First-principles data

bare Mo(110) versus AlN(0001), with NH2 on three in four of the top Al atoms and NH3 on the rest, initial uptake of MoO2Cl2 after the inhibitor butylphosphonic acid (100 Pa; a full layer wherever it stays), precursor at 10 Pa | transition-state theory on rev-vdW-DF2//r²SCAN+rVV10 (no better than guessing on published processes) (remark: this method missed its lab check on sticking probabilities; first steps on ideal surfaces, not a film's selectivity; the limits are for a further step that takes 1 s or no time; this approach missed its lab check on selectivity) | lower bound on the orders of magnitude by which uptake is faster on Mo(110) than on AlN at 250 °C -25.5 | upper limit of log10 of the uptake rate on Mo(110) over that on AlN at 250 °C -22.3